Formula	System	Method	Remark	ε∞ along a	High-frequency dielectric constant along b	ε∞ (E ∥ c)
rutile TiO2 supercell (8 formula units) with 1 Ge substituting for Ti	(110) film biaxially strained by -2%, space group C2/m, indexed on the ideal rutile cell with a ≤ b	LDA	the same calculation in PBEsol on the r2SCAN+rVV10 structure missed its lab check; for one orientation of the dopants	6.63	6.63	7.87
rutile TiO2 with 2 Al_Ti and 1 V_O per 8-f.u. cell	epitaxial (001) film at a biaxial strain of -2%, most stable of the arrangements tested, Cm phase, in the ideal rutile frame with a ≤ b	PBEsol	the same calculation in PBEsol on the r2SCAN+rVV10 structure missed its lab check	5.66	5.66	6.50